Simulation summary

Ti24Ta2O53 (C2) by r2SCAN+U → bulk modulus K 199 GPa
Ho$_2$Pt(010) surface (Pnma) by GGA-PBEsol → work function φ 3.26 eV
B$_6$Ni$_{20}$Zn$_3$(100) surface (Fm-3m), nonmagnetic calculation by r²SCAN → surface energy σ 2.52 J m-2
C$_5$TaTi$_2$W$_2$ (R-3m) by r²SCAN → shear elastic modulus 195 GPa, Young's modulus 488 GPa
Ga$_3$MnO$_6$ (P-1) by HSE → calculated VBM–CBM gap 3.42 eV
SrTi2N3 (Immm), (112) surface by GGA-PBEsol → work function φ 2.67 eV
Na$_5$TlC$_{12}$(BH$_4$)$_2$ (P2$_1$/m) by r2SCAN+rVV10 → magnetic moment 0.00 μB/atom
BaMo6O12 (R-3), (10-11) surface by r²SCAN (remark: on (10−11), next to Mo and O) → r2SCAN activation energy for H$_2$ dissociation from the gas phase 0.49 eV, r2SCAN E$_{act}$ for H$_2$_ads dissociation 0.68 eV, H$_2$ dissociation TS energy (r2SCAN) 0.49 eV, DFT-r2SCAN energy of side-by-side H$_2$ dissociation products -0.76 eV
Sc3ZrP4 (Pm-3m) by r²SCAN → shear elastic modulus 79 GPa, Young's modulus 192 GPa
F$_7$O$_{11}$Rb$_6$SbTe$_5$ (P-1) by HSE → calculated minimum vertical gap between the valence and conduction bands 4.92 eV, calculated energy gap including spin-orbit interaction 4.88 eV
Pt$_2$Rh (P-3m1) by r2SCAN+rVV10 → D$_{calc}$ 18.53 g cm⁻³, decomposition energy (negative if stable) 17 meV per atom, E$_{coh}$ per atom 6.03 eV per atom, DOS at the Fermi level 1.27 per eV per atom
D019 Fe3Sn (P63/mmc) by r²SCAN → bulk modulus K 117 GPa
AuAs (P42/mmc) by r²SCAN → bulk modulus K 86 GPa
Ce4NiSb4 (I-42m) by LDA → D$_{calc}$ 7.53 g cm⁻³, decomposition energy (negative if stable) 15 meV per atom, DOS at the Fermi level 2.76 per eV per atom
PoRu$_2$Te$_3$ (R-3) by r2SCAN+rVV10 → bulk modulus K 120 GPa
AlGeNaO$_4$ (I-4) by HSE → cell volume per atom 14.2 Å³ per atom
GaAsSe3 (P3m1) by r2SCAN+rVV10 → formation energy -0.35 eV per atom
AgCl$_4$Nd (P-1) by r2SCAN+rVV10 → formation energy -2.01 eV per atom
Fe$_{17}$O$_{48}$P$_{11}$V$_2$ (P1) by r2SCAN+U → formation energy -2.16 eV per atom
Bi$_2$O$_{11}$Si$_4$ (P4$_2$/m) by HSE → formation energy -2.38 eV per atom
Mo$_5$N$_9$Ta(110) surface (Cm) by r²SCAN → surface energy σ 2.09 J m-2
Ge3Nb3O14 (P-1) by r²SCAN → magnetic moment 0.00 μB/atom
orthorhombic BeSiN2 (Pna21) by r²SCAN → D$_{calc}$ 3.24 g cm⁻³, decomposition energy (negative if stable) -143 meV per atom, E$_{coh}$ per atom 5.91 eV per atom [expt.: density 3.24 g/cm³ (298 K, X-ray)]
SnSrTe$_2$(001) surface (P4/mmm) by r²SCAN → surface energy σ 0.28 J m-2